Calculated properties

We ran harmonic transition-state theory on optB88-vdW//rev-vdW-DF2 on the conversion of adsorbed Mo(NH2)F6 to adsorbed Mo(HF)(NH)F5 on Mo/N-terminated β-Mo2N(001) (remark: the same calculation in rev-vdW-DF2 missed its lab check on barriers; only an estimate, as no saddle converged) and found that its log₁₀ of the forward rate constant kf (s⁻¹) at 200 °C is 0.9, its log₁₀ of the forward rate constant kf (s⁻¹) at 300 °C is 3.0 and its log₁₀ of the forward rate constant kf (s⁻¹) at 400 °C is 4.5.
When the initially bare monoclinic HfO2 (-111) surface after exchanging 3.1 O nm⁻² for 2 Cl apiece (in-plane supercell area: 1.31 nm2) is calculated with r2SCAN+rVV10, the change in vacuum level on surface modification, aligned to the potential in the slab interior is 1.13 eV.
We ran DFT-r2SCAN on a substrate-free layer, 1.82 nm thick, parallel to the (110) plane of cubic nickel monoaluminide (space group Pm-3m, no. 221) (9 atomic planes, ordered array of 8.6 N adatoms per nm² on the upper surface, at 300 K, current flow in the [001] direction) (remark: not checked against measurements; the adsorbed layer is unstable against desorbing as molecules) and found that its width-normalised ballistic conductance for a chemical potential shift of -0.2 eV is 19.1 G₀/nm, its width-normalised ballistic conductance for a chemical potential shift of -0.1 eV is 18.5 G₀/nm, its width-normalised ballistic conductance for a chemical potential shift of +0.1 eV is 18.0 G₀/nm and its width-normalised ballistic conductance for a chemical potential shift of +0.2 eV is 18.2 G₀/nm.
When Ge on B's site in BN (space group F-43m) (charge +1, no free-carrier scattering, 1e20 defects/cm³) is calculated with PBEsol (partly with r2SCAN force constants) + T-matrix and Boltzmann transport (remark: the same calculation in r2SCAN missed its lab check on dopants that give free carriers; from a small supercell, whose images affect the defect strongly), the lattice thermal conductivity κL at 300 K in the mass-only approximation for defect scattering is 364 W/(m·K).
We ran rev-vdW-DF2 on the fragmentation of surface-bound CHCC into surface-bound CH and C2 on silicon-terminated CoSi2(111) with 16.1 predeposited silicon atoms per square nanometer (periodic surface cell of 1.12 square nanometres) (remark: this method missed its lab check on clean surfaces' barriers; the barrier may be too high, as the path starts above the reactants' lowest state; the surface itself rearranges) and found that its activation energy from the adsorbed reactant is 2.43 eV and its transition-state destabilisation relative to the clean surface, both energies referenced to the gas (positive = less stable) is 1.79 eV.
We ran CCSD(T)//ωB97X-D3(BJ) on the YI2⁺ + OH + 2e⁻ channel in electron ionization of gas-phase YI2(OH) (remark: not checked against measurements) and found that its thermochemical threshold at 0 K is 12.20 eV.
We ran DFT-r2SCAN on Mg substituting for Ti (Mg_Ti) in cubic titanium carbide (space group Fm-3m, no. 225) and found that its Bader charge on Mg is 1.69 e, its atomic magnetic moment of magnesium is 0.0 μ_B, its defect relaxation volume is 2.6 Å³ and its d_min(Mg-C) is 2.24 angstrom.
When an O vacancy near the interface of amorphous SiO2 on amorphous InGaZnO4 (model 2) (1.3 Å into the amorphous InGaZnO4 from interface 2, at a site bonded to 2 In + 1 Zn) is calculated with TASK (remark: one site in one model; shallow levels aren't counted; a lower structure may be missing), the equilibrium charge state for EF = E_VBM of a-InGaZnO4 is 2 e and the most stable charge state when EF lies at the CBM of a-InGaZnO4 is 0.00 e.
When the gas-phase reaction Co(CO)2(NO)(N2)⁻ (weakly bound complex) → Co(CO)2(NO)⁻ + N2 is calculated with ωB97M-V//ωB97X-D3(BJ) (remark: not checked against measurements; spin-contaminated), the dissociation energy at 0 K is 0.07 eV.
When the gas-phase reaction Y(SH)3 → Y(SH)2 + SH is calculated with a collision-limit estimate on r2SCAN-D4//PBE0-D3(BJ) (remark: not checked against measurements), the upper bound on log10(k∞/s⁻¹) at 200 °C is -26.1, the upper bound on log10(k∞/s⁻¹) at 300 °C is -18.5 and the upper bound on log10(k∞/s⁻¹) at 400 °C is -13.1.
When a pair of substitutional O atoms on adjacent top and bottom S sites in freestanding monolayer 2H-MoS2 is calculated with r2SCAN+rVV10, the q at EF = E_VBM + Eg/2 is 0.00 e.
When the reaction Hf(NMe2)4 → C8H23HfN4* + H* (by C-H scission; Hf(NMe2)4 = tetrakis(dimethylamido)hafnium) at a full inhibitor layer of iodoethane (bound by EtI → C2H4* + I* + ½ H2; 2.7 per nm²) on pristine W(110) (1.48 nm² periodic slab model) is calculated with r2SCAN+rVV10 (remark: not checked against measurements; the inhibitors move aside, over an unknown barrier), the ΔE‡ relative to the separated reactants is 0.50 eV, the activation barrier from the adsorbed state is 1.32 eV, the change in transition-state energy on inhibition, inhibited minus uninhibited, most favourable site on each surface is 4.12 eV and the reaction energy from the separated reactants to the adsorbed products is -0.16 eV.